| crystal | symmetry | functional | calculated band gap [eV] |
|---|---|---|---|
| Rb2LiScH6 | Fm-3m | DFT (r2SCAN) | 3.22 |